Calculated properties

| Crystal | Case | Theory | Cation relaxation energy (E_relaxed − E_neutral geometry) [eV] | Energy change of the anion on relaxation from the neutral geometry [eV] |
|---|---|---|---|---|
| gaseous ZrCl3(OSiH3) | name: trichloro(siloxo)zirconium | ωB97M-V//ωB97X-D3(BJ) | -0.77 | -0.75 |